Simulation summary

| crystal | space group | theory | result |
|---|---|---|---|
| tetragonal HgRhSi2 (mercury rhodium silicide) | P4/nmm, tetragonal | r2SCAN | density of states within about 0.2 eV of the Fermi level 0.278 states/eV per atom |
| trigonal Hg2MgSSe2 | P-3m1, trigonal | LDA | volume 20.7 Å³ per atom |